With r2SCAN, we obtain for VO2F (#9) (T/K = 600) a frequency ω at which the normalized cumulative κ_L of 100 nm grains reaches 50% of 125 cm⁻¹ and a frequency ω at which the normalized cumulative κ_L of 100 nm grains reaches 90% of 773 cm⁻¹.

With r2SCAN, we obtain for HfRuIrGa (#216) (T/K = 600) a frequency ω at which the normalized cumulative κ_L of 100 nm grains reaches 50% of 98 cm⁻¹ and a frequency ω at which the normalized cumulative κ_L of 100 nm grains reaches 90% of 174 cm⁻¹.

With r2SCAN, we obtain for Na2PtO2 (#71) (T/K = 600) a frequency ω at which the normalized cumulative κ_L of 100 nm grains reaches 50% of 106 cm⁻¹ and a frequency ω at which the normalized cumulative κ_L of 100 nm grains reaches 90% of 221 cm⁻¹.

With r2SCAN+rVV10, we obtain for GaSiSe (#166) (T/K = 300) a frequency ω at which the normalized cumulative κ_L of 100 nm grains reaches 50% of 78 cm⁻¹ and a frequency ω at which the normalized cumulative κ_L of 100 nm grains reaches 90% of 183 cm⁻¹.

Calculations on La3WO6(BO3) (P63) (at 600 K) with r2SCAN yield a frequency ω at which the normalized cumulative κ_L of 100 nm grains reaches 50% of 60 cm⁻¹ and a frequency ω at which the normalized cumulative κ_L of 100 nm grains reaches 90% of 451 cm⁻¹.

Calculations on GeSi2As4 (#121) (T/K = 300) with r2SCAN yield a frequency ω at which the normalized cumulative κ_L of 100 nm grains reaches 50% of 83 cm⁻¹ and a frequency ω at which the normalized cumulative κ_L of 100 nm grains reaches 90% of 136 cm⁻¹.

Calculations on BeZnGe2As4 (I-42m) (at 300 K) with r2SCAN yield a frequency ω at which the normalized cumulative κ_L of 100 nm grains reaches 50% of 80 cm⁻¹ and a frequency ω at which the normalized cumulative κ_L of 100 nm grains reaches 90% of 172 cm⁻¹.

With r2SCAN, we obtain for CaAlGeF (#129) (T/K = 600) a frequency ω at which the normalized cumulative κ_L of 100 nm grains reaches 50% of 96 cm⁻¹ and a frequency ω at which the normalized cumulative κ_L of 100 nm grains reaches 90% of 278 cm⁻¹.

Calculations on CuAlSnS4 (#74) (T/K = 600) with r2SCAN yield a frequency ω at which the normalized cumulative κ_L of 100 nm grains reaches 50% of 56 cm⁻¹ and a frequency ω at which the normalized cumulative κ_L of 100 nm grains reaches 90% of 194 cm⁻¹.

Calculations on Ce2N2Se (P-3m1) (at 600 K) with r2SCAN yield a frequency ω at which the normalized cumulative κ_L of 100 nm grains reaches 50% of 88 cm⁻¹ and a frequency ω at which the normalized cumulative κ_L of 100 nm grains reaches 90% of 139 cm⁻¹.

Calculations on Cs3Cr2Cl9 (#194) (T/K = 300) with r2SCAN+U+rVV10 yield a frequency ω at which the normalized cumulative κ_L of 100 nm grains reaches 50% of 32 cm⁻¹ and a frequency ω at which the normalized cumulative κ_L of 100 nm grains reaches 90% of 71 cm⁻¹.

With r2SCAN, we obtain for CaPdF6 (#163) (T/K = 300) a frequency ω at which the normalized cumulative κ_L of 100 nm grains reaches 50% of 46 cm⁻¹ and a frequency ω at which the normalized cumulative κ_L of 100 nm grains reaches 90% of 249 cm⁻¹.